Computed values

With MACE-MPA-0 (machine-learned potential), we obtain for the (11-20) surface of LiInAsCl (R3m) (6.3 Å film) a surface energy of 0.43 J/m². With PET-OMat-S (machine-learned potential), we obtain for a (001)-oriented monoclinic VPtNi surface (C2/c) (6.4 Å thick layer) a surface energy of 2.05 J/m². Calculations on a (100)-oriented monoclinic Co2Al5 surface (C2/m) (8.4 Å thick layer) with WC (remark: doubtful: it includes the strain energy of another functional's geometry) yield a surface energy of 1.85 J/m². With DFT-PBEsol, we obtain for a (11-20)-oriented trigonal GaAl2Sb3 surface (P3m1) (6.5 Å thick layer) a surface energy of 0.63 J/m². With DFT-PBE, we obtain for a (001)-oriented cubic Al surface (Fm-3m) (10.0 Å thick layer) a surface energy of 0.95 J/m². Measurements on Al (Fm-3m) find a mean surface energy of 1.14 J/m² (in ultra high vacuum or helium). Calculations on a (100)-oriented orthorhombic ordered PbS0.8Se0.2 surface (Immm) (6.4 Å thick layer) with AM05 (remark: doubtful: it includes the strain energy of another functional's geometry) yield a surface energy of 0.58 J/m². Calculations on the (010) surface of Ti2N2O (Cmc21) (6.0 Å film) with MACE-MPA-0 (machine-learned potential) yield a surface energy of 1.24 J/m². Calculations on a (10-10)-oriented alpha-quartz SiO2 surface (P3121) (15.9 Å thick layer) with DFT-PBEsol (remark: doubtful: it includes the strain energy of another functional's geometry) yield a surface energy of 2.45 J/m². When it is measured, the surface energy is 1.03 J/m² (quartz, (10-10) face). Calculations on a (11-20)-oriented trigonal Ge3SSeTe surface (P3m1) (4.0 Å thick layer) with DFT-PBEsol yield a surface energy of 0.25 J/m². With SevenNet-0 (machine-learned potential), we obtain for a (11-20)-oriented NiAs-type PdSb surface (8.2 Å thick layer) a surface energy of 0.57 J/m². Calculations on a (001)-oriented monoclinic RuCo4 surface (C2/m) (10.5 Å thick layer) with DFT-r2SCAN (remark: doubtful: it includes the strain energy of another functional's geometry) yield a surface energy of 2.75 J/m². Calculations on a (010)-oriented orthorhombic Si2N2O surface (Cmc21) (8.3 Å thick layer) with MACE-MPA-0+D3(BJ) (machine-learned potential) yield a surface energy of 2.24 J/m². With DFT-PBEsol, we obtain for the (0001) surface of Ag (R-3m) (21.3 Å film) a surface energy of 0.99 J/m². In experiments on Ag (Fm-3m), the mean surface energy is 1.13 J/m². Calculations on a (001)-oriented orthorhombic PdSn surface (12.6 Å thick layer) with DFT-PBEsol yield a surface energy of 1.18 J/m². With DFT-r2SCAN, we obtain for a (10-10)-oriented rhombohedral AgHF2 surface (R-3m) (8.9 Å thick layer) a surface energy of 0.33 J/m². With DFT-PBEsol, we obtain for a (11-20)-oriented rhombohedral ordered AlP0.5Sb0.5 surface (R3m) (6.2 Å thick layer) a surface energy of 0.71 J/m².